Computed values

* SrRuO₃ [Cmcm]: r²SCAN+DMFT at 600 K relative change in resistivity for a tenfold reduction in the assumed scattering rate 10 %, electronic contribution to the thermal conductivity of the paramagnetic phase at 600 K (DMFT) 0.6 W/(m K), DMFT power factor in the paramagnetic state at 600 K 0.7 μW/(cm K²)
* Sr3DyMn2O8 [Amm2]: PBEsol+DMFT at 600 K relative change in resistivity for a tenfold reduction in the assumed scattering rate 2 %, electronic contribution to the thermal conductivity of the paramagnetic phase at 600 K (DMFT) 0.8 W/(m K), DMFT power factor in the paramagnetic state at 600 K 0.0 μW/(cm K²)
* TbFe6Sn4 [R-3m], double counting: fixed, bands: r2scan, kelvin: 600: r²SCAN+DMFT at 600 K with a fixed double counting relative change in resistivity for a tenfold reduction in the assumed scattering rate 2 %, electronic contribution to the thermal conductivity of the paramagnetic phase at 600 K (DMFT) 7.3 W/(m K)
* CaMnB₄ [Cmmm]: r²SCAN+DMFT at 600 K with a fixed double counting relative change in resistivity for a tenfold reduction in the assumed scattering rate 23 %, electronic contribution to the thermal conductivity of the paramagnetic phase at 600 K (DMFT) 4.3 W/(m K)
* FeTe [Cmme], j: 0.74, double counting: fixed, bands: r2scan, kelvin: 600: r²SCAN+DMFT at 600 K with J = 0.74 eV and a fixed double counting relative change in resistivity for a tenfold reduction in the assumed scattering rate 1 %, electronic contribution to the thermal conductivity of the paramagnetic phase at 600 K (DMFT) 3.5 W/(m K)
* 9R-BaRuO₃ [R3̄m], double counting: fixed, bands: r2scan, kelvin: 600: r²SCAN+DMFT at 600 K with a fixed double counting relative change in resistivity for a tenfold reduction in the assumed scattering rate 46 %
* Sc₂FeC₂ [I4/mmm], double counting: fixed, bands: r2scan, kelvin: 600: r²SCAN+DMFT at 600 K with a fixed double counting relative change in resistivity for a tenfold reduction in the assumed scattering rate 62 %
* RuVO4 [Pc], double counting: fixed, bands: r2scan, kelvin: 600: r²SCAN+DMFT at 600 K with a fixed double counting relative change in resistivity for a tenfold reduction in the assumed scattering rate 54 %